1. hydroxylated monoclinic HfO2(-111), with 2.3 terminal OH, 2.3 bridging OH and 2.3 H2O per nm², etch step *Hf + *OH + HF(g) + HF(g) → *Hf-F + HF(g) + H2O(g) (HF turning OH into H2O, with a second HF as the proton's relay), 1.31 nm² cell: ωB97M-V//r2SCAN+rVV10 (remark: not checked against measurements; a barrierless path may exist; a higher saddle may lie on the way; a lower path may exist; the saddle covers only a later part of the step) activation energy from the initial state 0.03 eV, apparent activation barrier relative to the separated reactants -2.27 eV